DFT results

Crystal & Case & Theory & Remark & Computed electronic gap of the thin product slab (surface states included, no gas-phase products present) [eV] \\
\hline
a-SiO₂ slab with a trimethylsilyloxy surface density of 2.1/nm² and a surface OH density of 2.1/nm² & etch step (*O)3Si(OSi(CH3)3) + HF(g) + H2O(g) → (*O)3SiF + H2O(g) + Si(CH3)3(OH)(g) (HF replacing OSi(CH3)3, with H2O as the proton's relay), initial d(Si-O) = 1.59, 1.61, 1.65, 1.65 Å at the reacting Si, 1.59 Å bond broken, cell area 1.45 nm² & r2SCAN+rVV10 & one patch of a glass that a learned potential made; one site of one small amorphous model; the product has a lower form & 5.61 \\